monoclinic hafnium trisulfide (HfS3) (P21/m, no. 11), iridium replacing hafnium, doped with 25% iridium by evGW0@r²SCAN -> computed HOMO-LUMO gap 1.071 eV
Y2ScN3 (Cmc21), Cd substituting for Sc, 16.7% Cd by hybrid DFT (HSE06) -> computed HOMO-LUMO gap 0.000 eV
hexagonal Ga2TeSe (P-6m2, no. 187) by PBEsol+D3(BJ) -> computed HOMO-LUMO gap 0.167 eV
trigonal Sr3Cu2Zn2Sb4 (P-3m1, no. 164), cadmium replacing copper, 1 out of 8 by hybrid DFT (HSE06) -> computed HOMO-LUMO gap 0.000 eV
In5P2Sb3 (Cm), Pb substituting for In (site 3 of 5), 1 in 15 by hybrid DFT (HSE06) -> computed HOMO-LUMO gap 0.000 eV
hexagonal-diamond Ge (P63/mmc), Bi substituting for Ge, 1 in 48 by hybrid DFT (HSE06) -> computed HOMO-LUMO gap 0.000 eV
rhombohedral GaAlSb2 (R3m, no. 160), neutral antimony vacancy defect (next to 4 Al), supercell of 32 atoms by hybrid DFT (HSE06) -> computed HOMO-LUMO gap 0.000 eV
Ba3NiO4 (R-3c), Cu substituting for Ni, 1 in 4 by BLYP -> computed HOMO-LUMO gap 0.000 eV